{"compound": "clean (110) facet of W", "system": "MoCl5 adsorbed on a full inhibitor layer of methanesulfonic acid (bound by MeSO3H → CH3SO3* + ½ H2; 6.1 per nm²), at a gas pressure of 10 Pa, in a 1.48 nm² simulation cell", "method": "transition-state theory on rev-vdW-DF2//r²SCAN+rVV10", "remark": "not checked against measurements; each molecule is taken to wait as the bound ion; the adsorbed precursor is ionized, so this holds only at about one per cell; with estimated vibrations", "log₁₀ of the equilibrium fractional surface coverage of the undissociated molecule at 400 °C, reactions excluded": -1.5}
{"compound": "ferroelectric o-phase (Pca21) Hf0.5Zr0.5O2 (001) layer between two grounded Mo (110) contacts", "system": "film thickness 8 cation layers, ordered cations, bcc Mo constrained to the film's in-plane lattice, abrupt junctions, one domain, P vs. cubic fluorite, top interface fully Y-substituted in its last cation plane and deficient by 1/2 O per cation of that plane, P toward the bottom electrode", "method": "RPBE on r²SCAN+rVV10 geometries", "remark": "the same calculation in HSE06 missed its lab check", "Φ_n (P pointing away from the interface) [eV]": 2.80, "Schottky barrier for electrons Φ_Bn (P toward the contact) [eV]": 1.19, "φ_Bp at the interface where P points from the electrode into the film [eV]": 1.33, "Φ_p (P pointing toward the interface) [eV]": 2.94}